DFT results

Crystal	Symmetry	Case	Method	Result
CuAg2SiTe4	I-42m, tetragonal	[001] axis strained uniaxially by +3%	r²SCAN	average transverse strain -1.276 %
Cd3BeTeSe3	R3m, rhombohedral	-	BEEF-vdW	bulk elastic modulus 45 GPa
ordered ZnGaSnSb2.5P0.5	C2, monoclinic	-	r²SCAN	ρ_calc 5.455 g/cm3; ⟨dNN⟩ 2.586 angstrom; unit-cell parameter a 6.177 angstrom; cell parameter along the b axis 18.31 angstrom; cell length c 6.175 angstrom; ∠(a, c) of the conventional cell 90.21 °
ordered YSc0.5Al0.5N2	R3m, rhombohedral	-	r²SCAN	ρ_calc 5.187 g/cm3; ⟨dNN⟩ 2.282 angstrom; unit-cell parameter a 3.267 angstrom; cell length c 31.76 angstrom; mean bond length between the Al site and its 6 nearest neighbours 2.190 angstrom
Ti3P	Pm-3n, cubic	-	GGA-PBEsol	density of states within about 0.2 eV of the Fermi energy 1.405 states/eV per atom
LuBaTe2	P4/mmm, tetragonal	-	MACE-MPA-0 (machine-learned potential)	C44 11.09 GPa; Voigt-Reuss-Hill Poisson ratio ν_VRH 0.292
SnInAg	Cm, monoclinic	-	GGA-PBEsol	unit-cell parameter a 11.20 angstrom; cell parameter along the b axis 4.065 angstrom; cell length c 3.042 angstrom; ρ_calc 8.391 g/cm3; ⟨dNN⟩ 3.010 angstrom; ∠(a, c) of the conventional cell 102.7 °
BiLi2CsBr6	R-3, rhombohedral	(10-10) plane strained biaxially by -0.5%	SevenNet-0 (machine-learned potential)	E_strained − E_unstrained 0.104 meV atom⁻¹; average in-plane stress (tensile positive) -0.087 GPa